Simulation summary

[DFT-HSE06] Se_S adjacent to V_S in the same S plane, free-standing 2H-MoS2 single layer (remark: not checked against measurements): binding energy of the complex for neutral pair from neutral constituents (isolated defects minus complex) = 0.01 eV